formula & space group & theory & result \\
\hline
Y2AgAu & P4/mmm & DFT-r2SCAN & V/N 23 Å³/atom \\
LaIr4Ge2 & P42/mnm & DFT-r2SCAN & lightness in the CIE L*a*b* color space 78; a* -1; CIELAB b* -1; CIELAB chroma C* 1 \\
MgPdAs & F-43m & DFT-r2SCAN & ⟨ε$_2$^inter⟩ (800–2500 nm) 10 \\
Ca$_2$CoB$_{10}$ & #55 & DFT-r2SCAN & mean Bader atomic volume of calcium 12.2 Å³; mean Bader atomic volume of cobalt 11.3 Å³; mean Bader atomic volume of boron 9.4 Å³ \\
Ba$_3$PdAu$_3$ & #44 & DFT-r2SCAN & interband part of Im ε(ω) at a photon energy of 0.5 eV 31; interband part of Im ε(ω) at a photon energy of 0.75 eV 27; interband part of Im ε(ω) at a photon energy of 1 eV 23; interband part of Im ε(ω) at a photon energy of 1.25 eV 13; interband part of Im ε(ω) at a photon energy of 1.5 eV 8.3; interband part of Im ε(ω) at a photon energy of 2 eV 11 \\
MgCu$_2$In$_2$ & #164 & DFT-r2SCAN & NN Cu–In separation 2.58 angstrom; NN Mg–Cu separation 2.70 angstrom \\
Sc$_4$AsPTe$_2$ & #10 & DFT-r2SCAN & plasma energy ħω_p 3.50 eV; root-mean-square Fermi velocity 4.75 ×10⁵ m/s; ρ$_0$ × λ 19.9 ×10⁻¹⁶ Ω m²; smallest intraband plasma frequency 2.26 eV; highest plasma frequency ω$_p$ in any direction 4.00 eV; resistivity scaling figure of merit ρλ for the best axis 15.2 ×10⁻¹⁶ Ω m² \\
BaCoP2O7 & P-1 & r²SCAN+U & n-type DOS effective mass 24 mₑ; effective density of states for electrons at T = 300 K 3e+21 cm^-3; CB1–CB2 separation within the CBM spin channel 0.06 eV; m$_{dh}$* 14 mₑ; valence band effective density of states N$_v$ at 300 K 1.3e+21 cm^-3; energy separation to the next valence band of the same spin 0.06 eV \\
La$_2$MnO$_2$Se$_2$ & #36 & DFT-HSE06 & theoretical bandgap 2.7 eV \\
Mo$_{15}$S$_{19}$ & #176 & DFT-r2SCAN & ρ 4.81 g cm⁻³ \\
Zr$_2$OS$_3$ & #12 & DFT-r2SCAN & Zr 4d electron count per atom (filled states) 2.2; occupied Zr 4d band center relative to the valence band maximum -3.49 eV; O 2p electron count per atom (filled states) 4.9; occupied O 2p band center relative to the valence band maximum -4.84 eV; S 3p electron count per atom (filled states) 4.6; occupied S 3p band center relative to the valence band maximum -2.53 eV \\
C$_{20}$H$_{16}$Br$_2$CuN$_8$S$_2$ & #2 & DFT-HSE06 & theoretical lowest direct bandgap 2.88 eV \\
LaAgAu & P-6m2 & DFT-r2SCAN & resistivity × MFP, worst axis 17.7 ×10⁻¹⁶ Ω m² \\
ordered SrBr$_{0.5}$Cl$_{1.5}$ & #38 & r²SCAN+rVV10 & ΔE$_{hull}$ 94 meV/atom; E$_{coh}$ per atom 4.28 eV per atom; ρ 2.92 g cm⁻³ \\
Sc$_3$Ni$_8$Bi & #156 & DFT-r2SCAN & EFG V$_{zz}$ (Bi) -4.08 ×10²¹ V/m²; η$_Q$(Bi) 0.00; magnitude of the Bi quadrupole coupling constant 41.7 MHz; highest Bi NQR frequency 6.94 MHz \\
C20H24CoN14O4 & P-1 & r²SCAN+rVV10 & rigidity modulus 6.3 GPa; elastic modulus (E) 16.9 GPa; negative ratio of transverse to axial strain 0.34; ρ 1.66 g cm⁻³; bulk modulus under hydrostatic loading 12.6 GPa; elastic anisotropy index Aᵁ 7.5 \\